DFT-PBEsol gives cubic Zn4AgCu3Hf4Mg4 (P-43m) (remark: doubtful) an electronic DOS in a window of about ±0.4 eV centered on the Fermi energy of 0.373 states/eV per atom.
r2SCAN+SOC gives tetragonal Al3FeRu4 (P4/mmm) an electronic DOS in a window of about ±0.4 eV centered on the Fermi energy of 0.609 states/eV per atom, a maximum site-projected spin moment of 2.765 μB and a largest magnitude of the atomic orbital moment μL of 0.054 μB.